DFT results

1. diamond cubic Si (space group Fd$\bar{3}$m), substitutional Pt ($\mathrm{Pt_{Si}}$), charge -1, spin 1/2, about C1 symmetry, nucleus: Si with 1 Pt at 2.32 Å and 3 Si at 2.34 to 2.40 Å, 2.32 Å from the atom with the most spin: DFT-HSE06 (remark: not the lowest state that a search found; the ground state is unsure; rough, as it's sensitive to the k-mesh; the isotropic part lacks core polarization) weakest principal silicon-29 hyperfine coupling -58.7 MHz, intermediate-magnitude principal value of the ²⁹Si hyperfine tensor -60.6 MHz, largest-magnitude principal value of the ²⁹Si hyperfine tensor -96.8 MHz